{"formula": "otherwise Cl-terminated Si(001)-(2×1) with rebonded SB steps", "case": "reaction Br* + H* → HBr(g) (recombinative desorption) at two neighbouring rebonded atoms at a step's foot (Si-Br and Si-H), 4.73 nm² supercell", "xc": "transition-state theory on RPBE//r²SCAN+rVV10", "remark": "r2SCAN+rVV10 missed its lab check on barriers; the products lie above the transition state; the saddle may be that of another motion", "lg(k/s⁻¹) at 400 °C": -5.9, "lg(k/s⁻¹) at 600 °C": -1.3, "lg(k/s⁻¹) at 800 °C": 1.6, "lg(k/s⁻¹) at 1000 °C": 3.6}
{"formula": "otherwise H-covered Si(001)-2×1 with rebonded SB steps", "case": "reaction PH3(g) → PH2* + H* (dissociative adsorption; PH2 goes to the Si atom and H to the Ge atom) at two neighbouring rebonded atoms at a step's foot (bare Si and bare Ge), 4.73 nm² cell", "xc": "transition-state theory on HSE06-D3(BJ)//r²SCAN+rVV10", "remark": "r2SCAN+rVV10 missed its lab check on barriers", "base-10 logarithm of the rate constant (s⁻¹) at 400 °C, with the adsorbed state as the initial state": 11.3, "base-10 logarithm of the rate constant (s⁻¹) at 600 °C, with the adsorbed state as the initial state": 11.5, "base-10 logarithm of the rate constant (s⁻¹) at 800 °C, with the adsorbed state as the initial state": 11.7, "base-10 logarithm of the rate constant (s⁻¹) at 1000 °C, with the adsorbed state as the initial state": 11.8}
{"formula": "OH-terminated α-cristobalite SiO2(101), 4.9 single SiOH/nm²", "case": "reaction O-AlMe2* + O3 → O-AlMe(CH2-OOOH)* (oxidant's insertion; following O-H* + AlMe3 → O-AlMe2* + CH4; the grafted Al is bonded to one O and one OH of the surface), 1.63 nm² supercell", "xc": "transition-state theory on rev-vdW-DF2//r²SCAN+rVV10", "remark": "not checked against measurements; a lower path may exist; one determinant describes ozone poorly", "base-10 logarithm of the rate constant (s⁻¹) at 300 °C, with the adsorbed state as the initial state": 5.3, "base-10 logarithm of the rate constant (s⁻¹) at 400 °C, with the adsorbed state as the initial state": 6.3}